Computed values

| crystal | system | theory | remark | total energy referenced to the bulk rutile structure (space group P42/mnm) [meV per cation] | E_rel of the parent bulk (ref. bulk rutile, P42/mnm) [meV per cation] |
|---|---|---|---|---|---|
| free-standing (001)-cut slab of Pbca TiO2 (brookite) containing 5 layers of metal atoms | pristine surface, indexed using lattice parameters 9.2, 5.4 and 5.1 Å | LDA on r2SCAN+rVV10 geometries | not checked against measurements; these methods wrongly put other TiO2 phases below rutile | 382.9 | -31.7 |